Computed values

With WC, we obtain for the (111) surface of Cu3Au-type Pt3Sn (thickness t = 11.6 Å) an electronic DOS in a window of about ±0.2 eV centered on the Fermi energy of 0.772 states/eV per atom.
With SG4, we obtain for a neutral P vacancy (site 3 of 3) in Ga7P3Sb4 (Cm) (42-atom cell, from the pure elements) (remark: doubtful: it includes the strain energy of another functional's geometry) a defect formation enthalpy ΔHf of 1.84 eV.
With SevenNet-0 (machine-learned potential), we obtain for the neutral Ag vacancy in NaAgF2 (#194) (32-atom supercell, referenced to the pure elements) a defect formation enthalpy ΔHf of 0.46 eV.
Calculations on a sheet of HfTiS2Se2 (Pm) (1 layer) with DFT (LDA) (remark: doubtful) yield an ionisation energy of 5.75 eV.
Calculations on substitutional S on the As site (site 6 of 6) in GaAlBAs3 (#6) (site fraction 1/24) with OFR2 (remark: doubtful: it includes the strain energy of another functional's geometry) yield a ΔE_sub of 0.73 eV.
Calculations on the (010) surface of barium carbide (#15) (thickness t = 9.4 Å) with optB88-vdW yield an ionisation energy of 4.21 eV.
Calculations on Ni substituting for Pd in SrMgPdAg (R3m) (1 in 8) with r2SCAN+rVV10 yield a ΔE_sub of 1.47 eV.
With DFT (r2SCAN), we obtain for the (010) surface of BaSbAs (P21/m) (4.3 Å film) a mean nearest-neighbour distance of 2.839 angstrom, a separation of the film's two opposite outermost atomic planes of 2.138 angstrom and a minimum interatomic distance of 2.356 angstrom.
With DFT-PBEsol, we obtain for LaFeAl4 (#51) a lowest optical-branch frequency at the BZ center (negative for an imaginary mode) of 95.59 cm-1.
With DFT (r2SCAN), we obtain for RbZnInAs2 (#12) an orientationally averaged effective hole mass (harmonic average) of 0.612 m_e.
Calculations on the (110) surface of La6Co2N (#12) (thickness t = 7.5 Å) with DFT (r2SCAN) yield an electronic DOS in a window of about ±0.2 eV centered on the Fermi energy of 0.965 states/eV per atom.
With DFT (r2SCAN), we obtain for substitutional Sb on the Pb site (site 1 of 4) in Pb7Se2Te5 (#2) (site fraction 1/14) an a of 4.567 angstrom, a b of 7.840 angstrom, a length of lattice vector c of 13.65 angstrom and a ΔV_atom/V_atom of -0.072 %.